First-principles data

compound, symmetry, method, remark, highest-frequency Γ mode without LO–TO splitting [cm-1]
LaCrTiO6, P-31c, r2SCAN+U, has imaginary modes; without LO-TO splitting, 731
rhombohedral CaMn(BO₃)₂, R-3, r2SCAN+U, without LO-TO splitting, 1244
Cu2ZnSiTe2Se2, Fmm2, r²SCAN, without LO-TO splitting, 372
rhombohedral Ag₃Sc₃TiSe₈, R-3m, r²SCAN, without LO-TO splitting, 274
SrCd2P2, P-3m1, r²SCAN, without LO-TO splitting, 259
monoclinic Al₂GeCl₈, C2/m, r2SCAN+rVV10, without LO-TO splitting, 545
monoclinic MnV₃O₉, C2/c, r2SCAN+U, without LO-TO splitting, 996
NH4La(SO4)2, P21/m, r²SCAN, has imaginary modes; without LO-TO splitting, 3466
orthorhombic RuOF₃, P2₁2₁2₁, r²SCAN, without LO-TO splitting, 856
monoclinic BaAg₂SiSe₂S₂, C2, r2SCAN+rVV10, without LO-TO splitting, 510
triclinic LAMOX, P1, r²SCAN, without LO-TO splitting, 951
orthorhombic Sr₂BiAlSe₅, Cmc2₁, r2SCAN+rVV10, without LO-TO splitting, 410
orthorhombic potassium monophosphide, P2₁2₁2₁, r2SCAN+rVV10, without LO-TO splitting, 373
BaTa2O6, C2/m, r²SCAN, without LO-TO splitting, 850
rhombohedral TlTmSe₂, R-3m, r2SCAN+rVV10, without LO-TO splitting, 170
LaCu, Pnma, r²SCAN, without LO-TO splitting, 159